First-principles data

PET-OMAD-S+D3(BJ) (machine-learned potential) gives tetragonal Al₄SnSiTe₂ [I4̄] ((001) biaxial strain, ε = -1%) an average volume per atom of 26.8 A^3/atom.